When YSc2InN (P4/mmm) is calculated with mBEEF, the theoretical band gap is 0.00 eV.

We ran r2SCAN meta-GGA on monoclinic LaNiAl (C2/m) ([010], [100] shear strain component = +2.25%) and found that its density of states within about 0.2 eV of the Fermi level is 0.455 states/eV per atom, its energy relative to the unstrained cell is 1.767 meV/atom and its shear stress is 1.205 GPa.

When tetragonal Rb2MgGeS4 (I-42m) is calculated with GGA-PBEsol (remark: without LO-TO splitting), the highest zone-center phonon is 387 cm⁻¹.

When orthorhombic ordered ZrS1.5Se0.5 (Fmm2) is calculated with r2SCAN+D3(BJ) (remark: without LO-TO splitting), the highest zone-center phonon is 321 cm⁻¹.

When monoclinic K2PbCd2Te4 (C2/m) (uniaxial strain ∥ [100]: +2%) is calculated with HSE06 hybrid DFT, the lattice constant a is 17.63 Å, the lattice constant b is 4.613 Å, the lattice constant c is 8.651 Å, the density is 5.139 g/cm³, the mean distance to the nearest neighbour is 3.050 Å and the shortest distance from Pb to its first shell of neighbours is 3.269 Å.

We ran r2SCAN+SOC on Sr2Au3Ag4 (Fmmm) (+0.75% uniaxial strain along [001]) and found that its density of states within about 0.2 eV of the Fermi level is 0.342 states/eV per atom.

When hexagonal FeI3 (P63/mcm) (constrained to the RuI3 lattice) is calculated with SCAN (remark: doubtful), the density of states within about 0.2 eV of the Fermi level is 0.529 states/eV per atom.

We ran DFT-LDA on monoclinic C18H8Se4 (P21/c) and found that its electron effective mass is 3.01 electron masses.